Crystal; Symmetry; Method; Electron-phonon coupling constant λ
Y2GeSe; No. 166; linear response in r2SCAN; 0.12
Pt2HfCa; No. 225; linear response in r2SCAN; 0.65